* Mo in Im-3m, Au_Mo at a ⟨100⟩-type edge dislocation, slip vector ⟨100⟩ on (011), line sense along ⟨011⟩, one defect per 8.9 Å of dislocation length: DFT-PBEsol distance between Au and its closest neighboring atom in the bulk 2.78 Å, q_Löwdin(Au), bulk 0.58 e